MgAg$_3$Au$_2$ in R32 / r2SCAN / unscreened plasma frequency: 7.16 eV / RMS Fermi velocity: 11.3 ×10⁵ m/s / λ × ρ$_0$: 11.4 ×10⁻¹⁶ Ω m² / lowest free-carrier plasma energy: 7.12 eV / largest intraband plasma frequency: 7.17 eV / ρλ along the most favorable axis: 11.3 ×10⁻¹⁶ Ω m²
BaZn$_2$Ga$_2$ in I4/mmm / r2SCAN / unscreened plasma frequency: 5.42 eV / RMS Fermi velocity: 7.97 ×10⁵ m/s / λ × ρ$_0$: 13.9 ×10⁻¹⁶ Ω m² / lowest free-carrier plasma energy: 5.37 eV / largest intraband plasma frequency: 5.50 eV / ρλ along the most favorable axis: 13.5 ×10⁻¹⁶ Ω m²
Chevrel phase YbMo$_6$Se$_8$ / r2SCAN / unscreened plasma frequency: 1.10 eV / RMS Fermi velocity: 0.96 ×10⁵ m/s / λ × ρ$_0$: 50.1 ×10⁻¹⁶ Ω m² / lowest free-carrier plasma energy: 0.96 eV / largest intraband plasma frequency: 1.33 eV / ρλ along the most favorable axis: 35.1 ×10⁻¹⁶ Ω m²
SrAu$_2$Zn in Pnma / r2SCAN / unscreened plasma frequency: 4.35 eV / RMS Fermi velocity: 6.16 ×10⁵ m/s / λ × ρ$_0$: 17.1 ×10⁻¹⁶ Ω m² / lowest free-carrier plasma energy: 3.51 eV / largest intraband plasma frequency: 5.53 eV / ρλ along the most favorable axis: 10.7 ×10⁻¹⁶ Ω m²
Sc$_3$RhInAl$_2$Ge$_2$ in Amm2 / r2SCAN / unscreened plasma frequency: 2.66 eV / RMS Fermi velocity: 3.88 ×10⁵ m/s / λ × ρ$_0$: 28.6 ×10⁻¹⁶ Ω m² / lowest free-carrier plasma energy: 2.61 eV / largest intraband plasma frequency: 2.70 eV / ρλ along the most favorable axis: 24.7 ×10⁻¹⁶ Ω m²
SrRuCuGe2 in I-4m2 / r2SCAN / unscreened plasma frequency: 3.99 eV / RMS Fermi velocity: 4.28 ×10⁵ m/s / λ × ρ$_0$: 14.2 ×10⁻¹⁶ Ω m² / lowest free-carrier plasma energy: 3.21 eV / largest intraband plasma frequency: 4.33 eV / ρλ along the most favorable axis: 11.8 ×10⁻¹⁶ Ω m²
La$_2$Mg$_{16}$Ru in R3m / r2SCAN / unscreened plasma frequency: 2.42 eV / RMS Fermi velocity: 3.37 ×10⁵ m/s / λ × ρ$_0$: 31.6 ×10⁻¹⁶ Ω m² / lowest free-carrier plasma energy: 2.28 eV / largest intraband plasma frequency: 2.66 eV / ρλ along the most favorable axis: 29.1 ×10⁻¹⁶ Ω m²
TiCr$_2$Co$_9$ in R3m / r2SCAN / unscreened plasma frequency: 3.16 eV / RMS Fermi velocity: 2.34 ×10⁵ m/s / λ × ρ$_0$: 14.0 ×10⁻¹⁶ Ω m² / lowest free-carrier plasma energy: 2.82 eV / largest intraband plasma frequency: 3.74 eV / ρλ along the most favorable axis: 9.91 ×10⁻¹⁶ Ω m²